Computed values

triclinic C10H18CuN4O14P4 [P-1, triclinic] by r2SCAN+rVV10 → electrons per atom (filled shells, N 2p) 3.3, band centre from the valence band top (filled shells, N 2p) -6.13 eV, electrons per atom (filled shells, H 1s) 0.5, band centre from the valence band top (filled shells, H 1s) -6.88 eV, electrons per atom (filled shells, Cu 3d) 9.2, band centre from the valence band top (filled shells, Cu 3d) -1.86 eV
trigonal Se by r2SCAN+rVV10 → nearest neighbours (Se–Se) 2.39 Å
Sc2Se [Pnma] by DFT-r2SCAN → net moment 0.1 μB/atom
monoclinic Ba2AgUO6 [C2/m, monoclinic] by DFT-r2SCAN → energy of formation -2.7 eV/atom